First-principles data

orthorhombic Zn2PdCu3Ca in #42; N12; formation energy -0.23 eV atom⁻¹
trigonal Sn2VMoS8 in #156; HISS; largest on-site spin moment 1.407 Bohr magnetons
Ta2MoN3 in P-62m; PBEsol+DMFT; largest long-lived d-shell local moment in the paramagnetic state 0.427 Bohr magnetons; instantaneous d-shell moment (maximum over sites) 1.791 Bohr magnetons
Sc2RhGa8 in Cmmm, neutral Ga vacancy (site 2 of 3), 33-atom cell; r2SCAN-L; D(E) averaged from about 0.4 eV below to about 0.4 eV above EF 0.347 states/eV per atom